Within DFT (PBEsol), HfMnPdRh intermetallic (space group #216) is found to have an average volume per atom of 15.6 Å3/atom.
Within SCAN+rVV10, the lithium magnesium phosphide LiMgP (space group #166) is found to have an average volume per atom of 17.9 Å3/atom.